Within r²SCAN+U+rVV10, Tl$_3$Cu$_2$NiBr$_9$ (#164) is found to have a modulus of the Cu atomic spin moment with SO coupling of 0.29 Bohr magnetons, a modulus of the Ni atomic spin moment with SO coupling of 1.47 Bohr magnetons and a total spin magnetization with SOC of 0.28 μB per formula unit.
Within r²SCAN, Rb$_4$CaCd$_3$F$_{12}$ (#229) is found to have a nearest-neighbour Cd–F distance of 2.21 Å, a nearest-neighbour Ca–F distance of 2.22 Å and a nearest-neighbour Rb–F distance of 3.13 Å.
Within r²SCAN, Ba2NbO(PO4)2F (P21) is found to have a number of 2p electrons per oxygen atom in filled states of 5.0, a barycentre of the filled part of the O 2p band referenced to the valence band edge E$_v$ of -2.35 eV, a number of 2p electrons per fluorine atom in filled states of 5.7 and a barycentre of the filled part of the F 2p band referenced to the valence band edge E$_v$ of -2.72 eV.
Ir-193 Mossbauer data on MgIrSn (#216) was studied in r²SCAN, where its isomer shift (IS) at the Ir site relative to Ir metal equals 0.77 mm/s and its Ir Mössbauer ΔE$_Q$ equals 0.00 mm/s.
BiZn$_2$ScO$_6$ (#146) was studied in r²SCAN, where its B/G equals 2.42, its speed of sound (longitudinal) equals 6.15 km/s, its transverse elastic wave velocity v$_t$ equals 3.18 km/s, its mean sound velocity v$_m$ equals 3.56 km/s, its Debye temp. equals 467 K and its minimum lattice thermal conductivity equals 1.4 W/(m·K).
Within r²SCAN, Ti$_6$Ga$_2$C (#225) is found to have an interband imaginary permittivity ε″ at 3 eV of 15 and an interband imaginary permittivity ε″ at 5 eV of 6.1.
Within r²SCAN+rVV10, SnBi (#12) is found to have a volume-normalized absorption cross section of a small nanosphere in water (400–700 nm) of 6.4 μm²/μm³ and a volume-normalized absorption cross section of a small nanosphere in water (700–1350 nm) of 1.4 μm²/μm³.
Within r²SCAN, Sc$_2$Bi (#129) is found to have a L* of 67, a CIELAB red-green coordinate a* of 3, a CIELAB yellow-blue coordinate b* of -2 and a chroma C* of 4.